DFT results

the study of adsorption in HSE06+D4 (starting from r2SCAN's structures) predicts that a (100) slab of lautite (CuAsS) (No. 62) (remark: at this coverage) has a ΔE_H* (HSE06+D4) of 0.47 eV and a HSE06-D4 adsorption energy of H relative to that of S of -0.06 eV.

the study of adsorption in HSE06+D4 (starting from r2SCAN's structures) predicts that a (11-21) slab of C40 TaGe2 has a ΔE_H* (HSE06+D4) of -0.41 eV, a ΔE_S* (HSE06+D4) of -1.81 eV and a HSE06-D4 adsorption energy of H relative to that of S of 1.40 eV.

the study of adsorption in HSE06+D4 (starting from r2SCAN+rVV10's structures) gives a (0001) slab of Mg2Ga2Te5 (No. 164) (remark: at this coverage) a ΔE_H* (HSE06+D4) of 1.51 eV.